Computed values

polar orthorhombic (Pca21) HfO2 with Sc on 6.25% of the cation sites and W on 3.12% of the cation sites, stress-free, one quasi-random Hf29Sc2WO64 cell, lowest unconstrained path found for polarization reversal in 32 formula units by HSE06 on r2SCAN+rVV10 geometries => calculated E_gap (at the transition state) 4.1 eV
layered hexagonal phase of GaN containing calcium at 16.7% and zirconium at 16.7% of the cation sites, constrained to stay flat, lattice-matched in plane to wurtzite (0001), biaxially strained by +2%, one SQS supercell (Ga32Ca8Zr8N48) by r2SCAN (remark: the same calculation in HSE06 missed its lab check) => calculated E_gap (counting any defect levels) 1.6 eV
bilayer of WSiGeN4 (N-Si-N-W-N-Ge-N from the bottom) in AbBcBbA BaAcAaB stacking, site order: bottom to top, uppercase = anion by rev-vdW-DF2 (remark: not checked against measurements) => calculated E_gap 1.1 eV
perovskite BaZrO3 with 2 substitutional Nd_Ba and 1 V_Ba in 8 formula units, lowest-energy ordering found, stress-free Pmm2 structure by PBEsol (remark: not checked against measurements; 4f levels left out) => calculated E_gap 3.5 eV